First-principles data

GFN1-xTB (tight binding) gives Nb2Mo3Se10 [Cm, no. 8] (-1.2% biaxial strain in the (001) plane) (remark: doubtful: it relaxed to a cell whose proportions differ from the given one's by over 8%) a D(E) averaged from about 0.4 eV below to about 0.4 eV above EF of 0.599 states/eV per atom, a strain energy Es of 2.010 meV per atom and a direction-averaged in-plane stress σip (positive for tension) of -1.565 GPa. DFT-LDA gives K2Ta2Se3S [P3m1, no. 156] a cell volume per atom of 20.6 Å³ per atom. r²SCAN gives SrAg3 [R-3m, no. 166] a unit-cell parameter a of 4.711 Å, a c-axis lattice parameter of 15.64 Å, a calculated density of 6.814 g/cm3, a mean nearest-neighbour distance of 2.884 Å and a d_min(Ag–any atom) of 2.782 Å. WC gives TaAu6Ni [P4/mmm, no. 123] (remark: doubtful: it includes the strain energy of another functional's geometry) an E_form of 0.17 eV/atom.